Computed values

* AlCu2Ir [I4/mmm, #139]: HSE06 (remark: without LO-TO splitting) ω_max(Γ) 281 cm-1
* AlAsB3Sb3 [Pmm2, #25]: HSE06 (remark: without LO-TO splitting) ω_max(Γ) 623 cm-1
* ordered PtSe0.75S1.25 [P3m1, #156]: r2SCAN+D3(BJ) (remark: without LO-TO splitting) ω_max(Γ) 340 cm-1
* ordered Ga0.5Al0.5S [P-6m2, #187]: vdW-DF2 (remark: without LO-TO splitting) ω_max(Γ) 464 cm-1
* Cl3Sn [C2/m, #12], at 4 GPa: r2SCAN+D3(BJ) (remark: doubtful: the cells may differ in a second way, such as a distortion that only some of them made, so their differences needn't come from the stated change; without LO-TO splitting) ω_max(Γ) 380 cm-1
* Ge6S5Se [P-3m1, #164]: r2SCAN (remark: without LO-TO splitting) ω_max(Γ) 254 cm-1
* AlIn3N3Sb [R3m, #160]: MACE-MPA-0 (machine-learned potential) (remark: without LO-TO splitting) ω_max(Γ) 539 cm-1
* Ni4Zn3Al [I4/mmm], at 2.5 GPa: r2SCAN (remark: without LO-TO splitting) ω_max(Γ) 344 cm-1
* CuGe2PdSc [I-4m2, #119], (001)-plane biaxial strain: -3.6%: HSE06 (remark: without LO-TO splitting) ω_max(Γ) 311 cm-1
* AlBr4Cu [I-4, #82]: LDA (remark: without LO-TO splitting) ω_max(Γ) 386 cm-1
* Y3Fe2Zn [P4/mmm]: HSE06 (remark: doubtful; without LO-TO splitting) ω_max(Γ) 179 cm-1
* Na2MgI4 [I4/mmm]: r2SCAN (remark: without LO-TO splitting) ω_max(Γ) 205 cm-1